Simulation summary

- orthorhombic TiW2Ru (Immm): PET-MAD-S 1.6 (machine-learned potential) (remark: without LO-TO splitting) top zone-centre optical mode 278 1/cm
- monoclinic Pd6AgAu3In2 (Cm): PET-MAD-S 1.6 (machine-learned potential) (remark: without LO-TO splitting) top zone-centre optical mode 180 1/cm
- PtHg2Zn3 (P4/mmm): hybrid DFT (HSE06) calculated E_gap 0.0 eV
- orthorhombic Ca2Rh3Pt2B4 (Fmmm): SevenNet-0 (machine-learned potential) K0 167 GPa
- trigonal Ta3TiC2Sn2 (P3m1): PET-OMAD-S (machine-learned potential) elastic stiffness c44 93.19 GPa, ν (Hill average) 0.303, longitudinal wave speed cL in a polycrystal 4.724 km s⁻¹, isotropic aggregate VS 2.510 km s⁻¹, Debye temperature derived from elastic moduli 337.6 K
- CaAuZn2Sn (I4mm): hybrid DFT (HSE06) K0 62 GPa
- monoclinic MgP2O6 (magnesium metaphosphate) (C2/m): rMS-RPBEl volume 12 Å³/atom
- LaCuSb (I41md): DFT (r2SCAN) theoretical density 7.217 g/cm³, average distance from each atom to its closest neighbor 2.819 angstrom, lattice parameter a 4.412 angstrom, length of lattice vector c 15.33 angstrom, Cu-site bond length averaged over the 3 nearest neighbours 2.551 angstrom
- rhombohedral V2WMo2 (R-3m): DFT (PBEsol) volume 14 Å³/atom
- tetragonal MgLa2SiO6 (I4/m): DFT (PBEsol) lowest zone-center optical phonon frequency (negative if imaginary) -37.90 1/cm, ⟨ε∞⟩ 4.716, n∞ (orientational average) 2.172, extraordinary minus ordinary refractive index 0.041
- tetragonal NaScSe2 (I-42d): hybrid DFT (HSE06) calculated smallest direct gap 3.780 eV
- Hf6N2O (P-31m), at 5 GPa: hybrid DFT (HSE06) lowest zone-center optical phonon frequency (negative if imaginary) 108.2 1/cm